Calculated properties

With Boltzmann equation in r²SCAN+rVV10, with Li's mass set to 24, we obtain for LiGaGe2N4 [I-42m] (temperature: 300, mass of: Li, mass: 24.0) a Tr(κph)/3 at T = 300 K from the phonon Boltzmann equation at the r2SCAN level, with one atomic species assigned a different mass of 71.66 W m-1 K-1, a largest principal value of the r2SCAN BTE lattice thermal conductivity tensor at 300 K with the mass of one element artificially altered of 71.66 W m-1 K-1, a κ_lat along the lowest-conductivity axis (T = 300 K, BTE, r²SCAN, mass of one atomic species changed) of 71.65 W m-1 K-1, a ratio of κph along the most conductive direction to that along the least conductive at 300 K with one element assigned a different mass (Boltzmann transport, r²SCAN meta-GGA) of 1.00, an orientationally averaged lattice thermal conductivity κl at 300 K with monoisotopic elements and mass substitution on one species (Peierls–Boltzmann equation, r2SCAN) of 79.84 W m-1 K-1 and a mean phonon Γ/ω at 300 K (r2SCAN BTE, atomic mass of one species altered) of 0.52 %.
Calculations on MgSn3 [Pm-3m] with r²SCAN yield a net magnetic moment μ of 0.00 μB per atom.
Calculations on SnC2 [Pa-3] with r²SCAN yield a volume per atom of 13.2 Å³ per atom.
With r²SCAN+rVV10, we obtain for Li2UP2 [P-3m1] a ρ of 5.50 g cm⁻³, an E_compound − E_competing phases of -2 meV atom⁻¹ and a cohesive energy per atom of 4.25 eV/atom.
Calculations on NaLi7Mg4Cd4Bi8 [Cm] with Meep, on r²SCAN+rVV10 with the gap of HSE06 yield a wire-grid polarisation extinction ratio for 365 nm light of 52.3 dB and a WGP transmittance at 365 nm of 59 %.
With r²SCAN+rVV10, we obtain for LiWAs [F-43m] (non-spin-polarized) a formation enthalpy of 0.40 eV/atom.
Calculations on the (211) facet of ZnAl2SnSb4 [I-42m] with r²SCAN yield a surface energy γ of 0.63 J/m^2.
With r²SCAN+rVV10, we obtain for CaPo (calcium polonide) [Fm-3m] a volume per atom of 34.4 Å³ per atom.
With r²SCAN, we obtain for Sr2AlGeO6 [Fm-3m] a root mean square Fermi velocity of 2.38 10⁵ m/s, a plasma energy along the a direction of 2.32 eV, a Drude plasma frequency for E ∥ b of 2.32 eV and a plasma frequency along the c axis of 2.32 eV.
With r²SCAN, we obtain for the (100) facet of ordered Cs2Ga0.5Al0.5SbTe [C2] a VBM depth below vacuum of 2.73 eV.
With r²SCAN+rVV10, we obtain for Zn2TeSe [P-4m2] a shear modulus G of 27 GPa and an elastic modulus of 70 GPa.
With HSE, we obtain for CSe2 (carbon diselenide) [I-42d] a theoretical bandgap energy of 1.44 eV.
With r²SCAN+rVV10, we obtain for Pb3SbF9 [P4/nmm] a volume per atom of 16.0 Å³ per atom.
Calculations on MgW2O6 [P42/mnm] with r²SCAN yield a net magnetic moment μ of 0.00 μB per atom.
With GGA-PBEsol, we obtain for Sc7Ti4N12 [P-1] a ρ of 4.50 g cm⁻³, an E_compound − E_competing phases of 46 meV atom⁻¹ and a N(EF) of 0.11 per eV per atom.
Calculations on YNi2CuZn2 [Cmmm] with GGA-PBEsol yield a theoretical bandgap energy of 0.00 eV.
When GeS (amorphous) is measured, the density is 3.31 g/cm³ (freshly precipitated powder). With r²SCAN+D4, we obtain for GeS (germanium monosulfide) [Cmc21] a ρ of 4.02 g cm⁻³ and an E_compound − E_competing phases of 24 meV atom⁻¹.
Calculations on Sc5PS4 [I4/m] with GGA-PBEsol yield an electron-phonon resistivity at 300 K of 20.2 μΩ·cm.
With r²SCAN, we obtain for BaBi2Si3O9(TeO3) [P213] a volume per atom of 14.5 Å³ per atom.
With r²SCAN, we obtain for HfZr2C2 [P-3m1] a root mean square Fermi velocity of 3.69 10⁵ m/s, a plasma energy along the a direction of 3.39 eV, a Drude plasma frequency for E ∥ b of 3.39 eV, a plasma frequency along the c axis of 2.25 eV and an intermediate plasma frequency ωp normalized to the smallest ωp of 1.5.
With r²SCAN, we obtain for Au2InSb [Pm] a volume per atom of 22.1 Å³ per atom.
With r²SCAN, we obtain for LiCaCuSiS4 [P31] a maximum electromechanical coupling coefficient k_t² of 1.5 %, a maximum longitudinal piezoelectric strain coefficient of 7.8 pC/N, a maximum longitudinal piezoelectric stress coefficient of 0.41 C/m2, a highest e31,f of a substrate-clamped film of 0.44 C/m2, a maximum longitudinal piezoelectric voltage coefficient of 69.0 mV m/N and a max. harvester FoM e31,f²/ε of 1.7 GPa.
With r²SCAN+rVV10, we obtain for C22H3 [P-1] a volume per atom of 8.2 Å³ per atom.
With rev-vdW-DF2, we obtain for Pb2BiAsF4 [P3m1] a net magnetic moment μ of 0.00 μB per atom.